| Crystal | Symmetry | Case | Theory | Result |
|---|---|---|---|---|
| InAlO3 | Pnma | (100) surface, 10.5 Å film | HSE06 | theoretical lowest direct band-gap energy E_dir 3.408 eV |
| CuAgCdGeS2Se2 | C2 | - | HSE06 | alloy formation enthalpy from the Fmm2 parent compounds Cu2CdGeS2Se2 and Ag2CdGeS2Se2 3.206 meV/atom |